DFT results

YIr<sub>3</sub>Si<sub>7</sub> (R-3c) by r2SCAN -> principal EFG component V<sub>zz</sub> at the Ir site -13.1 ×10²¹ V/m², electric field gradient asymmetry η at the iridium nucleus 0.62, size of the Ir NMR quadrupolar coupling C<sub>Q</sub> 259 MHz, highest nuclear quadrupole resonance frequency of iridium 138 MHz
RbGdW<sub>2</sub>O<sub>8</sub> (C2/c) by r²SCAN+SOC -> gadolinium orbital moment m<sub>orb</sub> for the [0.90 0 1] spin direction 0.015 μB, orbital magnetic moment of gadolinium with spins along the b axis 0.013 μB
Cs<sub>2</sub>AuCl<sub>5</sub> (I4mm) by r²SCAN+rVV10 -> principal EFG component V<sub>zz</sub> at the Au site -11.0 ×10²¹ V/m², electric field gradient asymmetry η at the gold nucleus 0.00
Cs2OsCl5F (I4mm) by r²SCAN+rVV10 -> size of the Os NMR quadrupolar coupling C<sub>Q</sub> 627 MHz, highest nuclear quadrupole resonance frequency of osmium 313 MHz
AuSc<sub>2</sub>NpO<sub>8</sub> (C2/m), 197Au Mössbauer spectrum by r2SCAN -> QS(Au) 0.22 mm/s, principal EFG component V<sub>zz</sub> at the Au site 1.92 ×10²¹ V/m², electric field gradient asymmetry η at the gold nucleus 0.81
sulfohalite (Na<sub>6</sub>(SO<sub>4</sub>)<sub>2</sub>ClF), temp. 300 K by r2SCAN -> κ<sub>L</sub> 2.0 W/mK, isotope-pure lattice thermal conductivity (LTC) 2.0 W/mK, phonon thermal conductivity κ<sub>ph</sub> in grains of size 100 nm 1.8 W/mK, phonon thermal diffusivity 0.88 mm²/s, heat-capacity-weighted anharmonic linewidth (% of frequency) 3.0
In<sub>4</sub>SnBi (Pmmn) by r2SCAN -> energy above hull (E<sub>hull</sub>) 98 meV per atom
AlAsO<sub>4</sub> (I-4), temp. 300 K by r2SCAN -> κ<sub>L</sub> 14 W/mK, isotope-pure lattice thermal conductivity (LTC) 14 W/mK, phonon thermal conductivity κ<sub>ph</sub> in grains of size 100 nm 10 W/mK, phonon thermal diffusivity 8.3 mm²/s, heat-capacity-weighted anharmonic linewidth (% of frequency) 1.5
Pt<sub>3</sub>CuAu<sub>2</sub> (P-3m1) by r2SCAN -> principal EFG component V<sub>zz</sub> at the Au site -0.62 ×10²¹ V/m², electric field gradient asymmetry η at the gold nucleus 0.00
Na2SrOsO6 (P21/c) by r2SCAN -> principal EFG component V<sub>zz</sub> at the Os site -4.28 ×10²¹ V/m², electric field gradient asymmetry η at the osmium nucleus 0.38, size of the Os NMR quadrupolar coupling C<sub>Q</sub> 89.0 MHz, highest nuclear quadrupole resonance frequency of osmium 45.5 MHz
Y2TeO6 (P212121), electrons by HSE06+SOC -> 600 K Seebeck coefficient when doped to 1e+21 carriers per cubic centimeter -25 μV K⁻¹
amorphous Al<sub>0.8</sub>La<sub>0.2</sub>O<sub>1.5</sub>/1L WSe<sub>2</sub> by r2SCAN (remark: a learned potential made the glass; this method failed its lab check) -> density ρ of the insulating film 3.713 g/cm^3, optical dielectric constant of the insulator 2.930
SrAgAs (P6<sub>3</sub>/mmc) by HSE06+SOC -> intrinsic Seebeck coefficient along the a axis at 300 K -268 μV K⁻¹, intrinsic Seebeck coefficient along the a axis at 600 K -158 μV K⁻¹, intrinsic Seebeck coefficient along the a axis at 900 K -86 μV K⁻¹, intrinsic Seebeck coefficient along the c axis at 300 K -364 μV K⁻¹, intrinsic Seebeck coefficient along the c axis at 600 K -188 μV K⁻¹, intrinsic Seebeck coefficient along the c axis at 900 K -122 μV K⁻¹
Cu<sub>2</sub>MgSnTe<sub>4</sub> (I-4), antimony on the tin site by HSE06 -> trap level E<sub>t</sub> − E<sub>v</sub> (0/+1) 0.26 eV, donor ionization energy (0/+1) 0.45 eV
Hf<sub>3</sub>Fe<sub>8</sub>Ga (R3m) by r²SCAN+SOC -> magnetocrystalline anisotropy constant -0.41 MJ/m³, magnetic anisotropy energy (MAE) -0.053 meV per magnetic atom
CaScAu2 (P4/mmm) by r2SCAN -> principal EFG component V<sub>zz</sub> at the Au site -5.35 ×10²¹ V/m², electric field gradient asymmetry η at the gold nucleus 0.00, size of the Au NMR quadrupolar coupling C<sub>Q</sub> 70.7 MHz, highest nuclear quadrupole resonance frequency of gold 35.4 MHz